DFT results

## TaWNiAl [F4̄3m]
DFT (r2SCAN) results
density: 12.56 g/cm3
mean nearest-neighbour distance: 2.684 Å
lattice parameter a: 6.199 Å
avg. NN distance at the W site (8 neighbors): 2.684 Å

## La4Sc3InO12 [P-1]
r2SCANh results
calculated minimum direct energy gap: 5.810 eV

## YPd2Ge2 [I4/mmm]
DFT (LDA) results
mean density of states in a window of roughly ±0.2 eV centred on EF: 0.521 states/eV per atom

## AgHg₂GaS₄ [I4̄2m]
N12-SX results
calculated band-gap energy: 1.16 eV

## LiH₃NBr [P2₁]
PBEsol+D3(BJ) results
calculated band-gap energy: 4.48 eV

## CuAsN₂ [P1]
DFT (r2SCAN) results
density: 5.855 g/cm3
mean nearest-neighbour distance: 1.834 Å
lattice parameter a: 5.434 Å
unit-cell parameter b: 5.612 Å
length of lattice vector c: 6.543 Å

## AlO (aluminium monoxide) [Imm2]
DFT (r2SCAN) results
directionally averaged hole effective mass (harmonic mean): 1.377 m₀

## CaAl₂Bi₂ [P6₃/mmc], with the lattice vectors of CaIn₂Bi₂
hybrid DFT (HSE06) results
incompressibility: 24 GPa

## Pb3Te4 [R-3m]
r2SCAN+rVV10 results
mean density of states in a window of roughly ±0.2 eV centred on EF: 0.643 states/eV per atom

## VSnPtTe₆ [Cm]
DFT (LDA) results
mean density of states in a window of roughly ±0.2 eV centred on EF: 0.722 states/eV per atom
spin polarization P close to the Fermi level: 35.44 %
highest spin magnetic moment among all atomic sites: 1.706 Bohr magnetons

## KInCl₃ [R3̄]
DFT (PBEsol) results
incompressibility: 19 GPa

## Sc₃Au₂Ag [P4/mmm]
DFT (r2SCAN) results
mean density of states in a window of roughly ±0.2 eV centred on EF: 0.648 states/eV per atom

## Ca₂V₃O₈ [C2/m], +1.5% biaxial strain parallel to (001)
hybrid DFT (HSE06) results
volume: 12.2 Å³/atom

## Kr (krypton) [Fm3̄m], at 6 GPa
DFT (LDA) results
remark: doubtful
directionally averaged hole effective mass (harmonic mean): 1.000 m₀

## Hf₂FeN [P6₃/mmc]
hybrid DFT (HSE06) results
mean density of states in a window of roughly ±0.2 eV centred on EF: 0.262 states/eV per atom
spin polarization P close to the Fermi level: 41.85 %
highest spin magnetic moment among all atomic sites: 2.307 Bohr magnetons

## C₈H₁₀P₂ [P2₁/c], at 2 GPa
r2SCAN+D3(BJ) results
distance from hydrogen to the furthest atom in its first coordination sphere: 1.101 Å
volume change: -14.95 %